* NH2NH adsorbed on Ir(111) with a precoverage of 3.9 NH nm⁻², 1.03 nm² of surface per periodic cell: rev-vdW-DF2 (remark: this method missed its lab check on clean surfaces; the layer has a lower arrangement that the search missed; the search may have missed a lower arrangement of the layer) E_form using NH3 gas and H2 gas as references 1.16 eV, weakening of adsorption relative to the clean surface (positive if weaker) 0.81 eV
* N-for-O substitution in amorphous In-Zn oxide with 1 In to every 2 Zn, n-type limit (EF at the CBM), ½N2 and ½O2 reservoirs, O site with pre-defect bonds to Zn of 1.88, 1.92, 1.94 and 2.12 Å: r²SCAN (remark: a learned potential made the glass; not checked against measurements, and a related check on crystals missed; a single hole may be bound too weakly; one site in one model) E^f (q = 0) 4.47 eV
* cyclo[C(CCH2)CCHCHCH] adsorbate on the Ru/Si-terminated (110) facet of RuSi (CsCl type): optB88-vdW//rev-vdW-DF2 (remark: the same calculation in rev-vdW-DF2 missed its lab check) E_form using CH4 gas and H2 gas as references 7.78 eV
* CH2C(CH2)CH2O_ads on ruthenium (10-15): r²SCAN+rVV10//rev-vdW-DF2 (remark: the same calculation in rev-vdW-DF2 missed its lab check) energy of formation from CH4(g), H2O(g) and H2(g) 2.52 eV
* CH2CHCH2NC on δ-Ni2Si(100), Ni-terminated, in the b < a < c axis setting: rev-vdW-DF2 (remark: this method missed its lab check) energy of formation from CH4(g), NH3(g) and H2(g) 4.22 eV
* (O2)_i in a-InZnO (In:Zn = 1:1), at a site beside a void where it rests at charge 0 as a triplet O2 molecule, with O bonded to Zn at 2.39 Å, and O bonded to Zn at 2.46 Å, Fermi level at the conduction band minimum, against O2 gas: DD-PBE0 (remark: a learned potential made the glass; not checked against measurements, and a related check on crystals missed; without dispersion; one site in one model; includes a lasting rearrangement of the glass) E^f (q = -2) -0.04 eV
* atomic Si adsorbed on Si-terminated TiSi(210) (axes b < c < a): RPBE//rev-vdW-DF2 (remark: the same calculation in rev-vdW-DF2 missed its lab check) E_form using SiH4 gas and H2 gas as references 0.26 eV
* N_O defect in amorphous Ga2O3, site mean, EF set to the CBM, μ values = ½E(N2) and ½E(O2): HSE06 (remark: a learned potential made the glass; not checked against measurements, and a related check on crystals missed; a single hole may be bound too weakly) E^f (q = 0) 4.71 eV
* O_i near the a-HfO2/a-InGaZn4O7 interface, 2.8 Å into the amorphous InGaZn4O7 from interface 1, bonded to 1 In + 1 O + 1 Zn at charge +1, bonded to 1 Ga + 3 Zn at charge -2, Fermi level at the VBM of amorphous InGaZn4O7, against O2 molecules: HISS (remark: one site in one model; its depth differs with its charge; not checked against measurements) defect formation energy E_f for q = -2 5.83 eV
* F_O defect in amorphous In2O3, n-type limit (EF at the CBM), ½F2 and ½O2 reservoirs, O site with pre-defect bonds to In of 2.13, 2.14, 2.31 and 2.34 Å: DD-PBE0 (remark: a learned potential made the glass; not checked against measurements; one site in one model) E^f (q = +1) -0.92 eV
* O at an interstitial site in a-InGaZnO4, site with a peroxide configuration at q = 0, one O bonded to two Ga (1.95, 2.16 Å), the other to Zn (1.99 Å) and Ga (2.03 Å), EF at the CBM, referenced to ½O2: DD-PBE0 (remark: a learned potential made the glass; not checked against measurements, and a related check on crystals missed; one site in one model; includes a lasting rearrangement of the glass) E^f (q = -2) -1.41 eV
* CH adsorbed on RhSi(011) (MnP type, b < a < c setting) with Si termination: r²SCAN+rVV10//rev-vdW-DF2 (remark: the same calculation in rev-vdW-DF2 missed its lab check) E_form using CH4 gas and H2 gas as references 2.06 eV
* cyclo[C(CH2CH3)CH2CH2CH2CH2CH2] adsorbed on Mo(111): rev-vdW-DF2 (remark: this method missed its lab check) E_form using CH4 gas and H2 gas as references 4.81 eV
* a vacancy of Ni in amorphous Zr61Ni39, mean over sites: r²SCAN (remark: not checked against measurements; a learned potential made the glass; only 2 sites gave a value; sites were chosen for an easy hop of the host's atom) vacancy formation energy relative to bulk Ni 1.47 eV
* F_i in a-In-Ga-Zn-O (In:Ga:Zn = 1:2:1), site of a threefold-coordinated fluoride anion at charge -1, F bound to Zn at 2.05 and 2.14 Å and In at 2.38 Å, EF at the bottom of the conduction band, ½F2 reference: HSE06 (relaxed in HSE06) (remark: a learned potential made the glass; not checked against measurements; one site in one model) E^f (q = -1) -3.28 eV
* N on O's site in amorphous In-Ga oxide (In:Ga = 1:1), at an O site originally bonded to Ga at 1.83 Å, In at 2.11 Å, In at 2.16 Å, Fermi level at the conduction band minimum, against ½N2 and ½O2: HSE06 (remark: a learned potential made the glass; not checked against measurements, and a related check on crystals missed; one site in one model) E^f (q = +1) 5.43 eV, E^f (q = -1) 3.86 eV